Simulation summary

LC-ωPBE-D3(BJ)/SMD//B3LYP-D4 run on Si–O bond scission in Si(OSiH₃)(OH)₂-OSiH₃, a molecular model of SiO₂, via acidic hydrolysis with H₃O⁺ in water, 3 further explicit waters, etchant at 1 mol/L, an alternative to the lowest path found, associative path (remark: this method missed its lab check; probably too high, as the hydronium must stay beside the bond) finished: Gibbs energy of activation at 25 °C taken as the largest increase from the reactants or any preceding minimum = 87.8 kJ mol⁻¹
ωB97M-V/SMD//B3LYP-D4 run on breaking of the Sc-O bond in a cluster model of Sc₂O₃, Sc(OH)₂(H₂O)-OSc(OH)₂(H₂O), on reaction with OH⁻ in the aqueous phase, 3 further explicit waters, etchant at 1 mol/L, hydrolysis (remark: this method missed its lab check; the metal has fewer neighbors than in many solids, so may react far more easily than its film; the metal may hold too few waters; ωB97M-V's barriers on metals are below measured ones; forms with a further bridge, which can be much lower, were left out) finished: Gibbs energy of activation at 25 °C taken as the largest increase from the reactants or any preceding minimum = 54.4 kJ mol⁻¹, log10 of the Eyring rate constant per bond (s⁻¹) at 25 °C and 1 M etchant = 3.3
LC-ωPBE-D3(BJ)/SMD//B3LYP-D4 run on the aqueous oxidation of the Si-P bond of SiH2(OH)-PH2 (a cluster model of phosphorus-doped silicon) by peracetic acid, 3 further explicit waters, etchant at 1 mol/L, multistep oxidation (remark: this method missed its lab check; B3LYP-D4 and ωB97M-V disagree, so the saddle may be misplaced) finished: Gibbs energy of activation at 25 °C taken as the largest increase from the reactants or any preceding minimum = 110.4 kJ mol⁻¹, log10 of the Eyring rate constant per bond (s⁻¹) at 25 °C and 1 M etchant = -6.6
ωB97M-V/C-PCM//B3LYP-D4 run on Si-O bond breaking by HF(aq) plus H₃O⁺(aq) in SiO₂ modeled as a SiF₃-OSiH₃ cluster, 3 further explicit waters, etchant at 1 mol/L, its parts already together, associative path (remark: this method missed its lab check) finished: Gibbs energy of activation at 25 °C taken as the largest increase from the reactants or any preceding minimum = 54.1 kJ mol⁻¹, log10 of the reaction rate per bond in 1/s from the Eyring equation at 25 °C with the preassociated etchant complex at 1 M = 3.3